Crystal; System; Functional; Remark; Energy relative to the O adatom [eV]
subsurface interstitial O under the Ru/Si-terminated CsCl-type RuSi(110) surface; the most weakly bound atom of an adsorbed layer of 9.6 O atoms/nm² (7 per cell), with the others left on the surface, most stable site up to 2.15 Å deep; BEEF-vdW on rescaled rev-vdW-DF2 geometries; "the same calculation in rev-vdW-DF2 missed its lab check on pure metals; the layer reconstructs the surface, and other reconstructions may be lower; a whole plane shifted sideways, so it may depend on the slab's size; metastable, as a structure with another adatom moved lies lower; reference state: metastable, as a structure with another adatom moved lies lower"; 0.80
subsurface interstitial O under the Si-terminated IrSi(011) surface; axes b < a < c, the most weakly bound atom of an adsorbed layer of 10.2 O atoms/nm² (8 per cell), with the others left on the surface, most stable site up to 2.15 Å deep; r2SCAN+rVV10 on rescaled rev-vdW-DF2 geometries; "the same calculation in rev-vdW-DF2 missed its lab check on pure metals; the layer reconstructs the surface, and other reconstructions may be lower; a whole plane shifted sideways, so it may depend on the slab's size"; 1.23